* hydrolytic cleavage of the silicon–germanium bond of the SiGe model compound SiH2(GeH3)-GeH3 by H2O in an aqueous medium, competing direct path, no adduct formed, not the lowest path found, 3 extra explicit waters, pure water: ωB97M-V/SMD//B3LYP-D4 (remark: this method missed its lab check; rough, as a constrained structure stands in for a saddle; ωB97M-V's barriers for Ge and SiGe are far above those from measured etch rates) overall free-energy barrier ΔG‡ (25 °C, largest climb from the reactants or any earlier minimum) 119.2 kJ/mol
* splitting of the Ge-Ge bond by aqueous F⁻ in the GeH(GeH3)2-GeH3 cluster representing germanium, direct mechanism with no adduct intermediate, 3 additional explicit waters, etchant concentration 1 mol/L: LC-ωPBE-D3(BJ)/SMD//B3LYP-D4 (remark: this method missed its lab check; ωB97M-V's barriers for Ge and SiGe are far above those from measured etch rates) overall free-energy barrier ΔG‡ (25 °C, largest climb from the reactants or any earlier minimum) 174.2 kJ/mol, log10 of the pseudo-first-order Eyring rate constant per bond in s⁻¹ at 25 °C and 1 mol/L etchant -17.7
* wet-etch step in which aqueous HF2⁻ breaks the Si-O bond of the SiO2 cluster model Si(OH)3-OSi(OH)3, 6 additional explicit water molecules, 1 M etchant, associative mechanism: PBE0-D3(BJ)/SMD//B3LYP-D4 (remark: this method missed its lab check) overall free-energy barrier ΔG‡ (25 °C, largest climb from the reactants or any earlier minimum) 51.5 kJ/mol, log10 of the pseudo-first-order Eyring rate constant per bond in s⁻¹ at 25 °C and 1 mol/L etchant 3.8
* aqueous cleavage of the Si-Si bond of SiH(OH)-SiH2 in the ring SiH(OH)(SiH2)4 (a cluster model of amorphous silicon) by OH⁻, direct mechanism with no adduct intermediate, 3 additional explicit waters, etchant concentration 1 mol/L: ωB97M-V/SMD//B3LYP-D4 (remark: this method missed its lab check; a lower path may exist) overall free-energy barrier ΔG‡ (25 °C, largest climb from the reactants or any earlier minimum) 75.2 kJ/mol, log10 of the pseudo-first-order Eyring rate constant per bond in s⁻¹ at 25 °C and 1 mol/L etchant -0.4, log10 of the bimolecular Eyring rate constant per bond (L mol⁻¹ s⁻¹, 25 °C, dilute limit) 2.3
* Ge-Ge scission by HF2⁻(aq) (Ge model cluster: Ge(GeH3)2(OH)-GeH3), direct mechanism with no adduct intermediate, 3 additional explicit waters, etchant concentration 1 mol/L: ωB97M-V/C-PCM//B3LYP-D4 (remark: this method missed its lab check; ωB97M-V's barriers for Ge and SiGe are far above those from measured etch rates) overall free-energy barrier ΔG‡ (25 °C, largest climb from the reactants or any earlier minimum) 134.0 kJ/mol, log10 of the pseudo-first-order Eyring rate constant per bond in s⁻¹ at 25 °C and 1 mol/L etchant -10.7
* aqueous cleavage of the Si-O bond of Si(OH)3-OCH3 (a cluster model of deposited SiO2) by HF with H3O⁺, extra explicit H2O: 3, etchant: 1 mol/L, preassociated, mechanism: associative: ωB97M-V/C-PCM//B3LYP-D4 (remark: this method missed its lab check) overall free-energy barrier ΔG‡ (25 °C, largest climb from the reactants or any earlier minimum) 61.9 kJ/mol, log10 of the pseudo-first-order Eyring rate constant per bond in s⁻¹ at 25 °C and 1 mol/L preassociated etchant 1.9
* the aqueous cleavage of the Ge-O bond of Ge(OH)3-OSiH3 (a cluster model of SiGe's oxide) by H2O2 (keeping its O-O bond), 3 further explicit waters, etchant at 1 mol/L, an alternative to the lowest path found, associative path: LC-ωPBE-D3(BJ)/SMD//B3LYP-D4 (remark: this method missed its lab check) overall free-energy barrier ΔG‡ (25 °C, largest climb from the reactants or any earlier minimum) 76.8 kJ/mol
* the aqueous cleavage of the Si-Cl bond of SiCl2(OH)-Cl by F⁻, 3 further explicit waters, etchant at 1 mol/L, associative path: LC-ωPBE-D3(BJ)/SMD//B3LYP-D4 (remark: this method missed its lab check) overall free-energy barrier ΔG‡ (25 °C, largest climb from the reactants or any earlier minimum) 42.5 kJ/mol, log10 of the pseudo-first-order Eyring rate constant per bond in s⁻¹ at 25 °C and 1 mol/L etchant 5.4
* Si-Ge bond breaking by HF(aq) in SiGe modeled as a Si(GeH3)(OH)2-GeH3 cluster, 3 additional explicit water molecules, 1 M etchant, associative mechanism: PBE0-D3(BJ)/SMD//B3LYP-D4 (remark: this method missed its lab check; ωB97M-V's barriers for Ge and SiGe are far above those from measured etch rates) overall free-energy barrier ΔG‡ (25 °C, largest climb from the reactants or any earlier minimum) 55.0 kJ/mol, log10 of the pseudo-first-order Eyring rate constant per bond in s⁻¹ at 25 °C and 1 mol/L etchant 3.2
* the aqueous cleavage of the Si-Si bond of SiH2(OH)-SiH2BH3⁻ (a cluster model of boron-doped silicon) by F⁻, 3 further explicit waters, etchant at 1 mol/L, associative path: DLPNO-CCSD(T)/CBS//B3LYP-D4 plus ωB97M-V/SMD solvation (remark: this method missed its lab check; continuum solvation is poor at so high a charge) overall free-energy barrier ΔG‡ (25 °C, largest climb from the reactants or any earlier minimum) 130.6 kJ/mol, log10 of the pseudo-first-order Eyring rate constant per bond in s⁻¹ at 25 °C and 1 mol/L etchant -10.1
* Ge–O bond cleavage in GeF3-OSiH3 (a cluster model of SiGe oxide) by H3PO4 in aqueous solution, 3 additional explicit water molecules, 1 M etchant, associative mechanism: PBE0-D3(BJ)/SMD//B3LYP-D4 (remark: this method missed its lab check) overall free-energy barrier ΔG‡ (25 °C, largest climb from the reactants or any earlier minimum) 48.1 kJ/mol, log10 of the pseudo-first-order Eyring rate constant per bond in s⁻¹ at 25 °C and 1 mol/L etchant 4.4
* the aqueous cleavage of the Si-O bond of SiF3-OH by acid hydrolysis with H3O⁺, 3 further explicit waters, etchant at 1 mol/L, associative path: LC-ωPBE-D3(BJ)/SMD//B3LYP-D4 (remark: this method missed its lab check; probably too high, as the hydronium must stay beside the bond) overall free-energy barrier ΔG‡ (25 °C, largest climb from the reactants or any earlier minimum) 67.3 kJ/mol, log10 of the pseudo-first-order Eyring rate constant per bond in s⁻¹ at 25 °C and 1 mol/L etchant 1.0